First-principles data

Compound  Space group  Case  Functional  Remark  Result
beta-Si3N4  P63/m  P on Si's site next to interstitial O, net spin 1 μB at charge 0 and 0 μB at charge -1  HSE  it has rearranged away from the named sites  mass-weighted displacement ΔQ between the charge states (0/-1) 1.12 amu^½ Å; largest displacement of an atom between the charge states (0/-1) 0.11 Å
alpha-gallium nitride  -  phosphorus–cadmium complex (P_{N}–Cd_{Ga}), charge 0, spin 1/2, about Cs symmetry, nucleus: P with 3 Ga at 2.22 to 2.23 Å and 1 Cd at 2.42 Å, part of the defect and with the most spin  DD-PBE0 on HSE06 geometries  the isotropic part lacks core polarization  isotropic ³¹P hyperfine coupling a 102 MHz; axial ³¹P hyperfine coupling b (A∥ = a + 2b) 191 MHz